DFT results

1. amorphous GaNdO3 on InGaAs2: r²SCAN with hybrid band edges (remark: a learned potential made the glass; this method failed its lab check; 4f levels left out) conduction-band offset ΔE_c (GaNdO3 relative to InGaAs2) 2.08 eV, valence-band offset ΔE_v (hole barrier) 2.563 eV
2. Hf5Al3N(10-10) (P6_3/mcm)/CdZnTe2(100) (P-4m2) [zincblende (110)] junction: r²SCAN+rVV10 smallest cross-interface atomic separation 2.63 Å, interfacial dipole energy 0.47 eV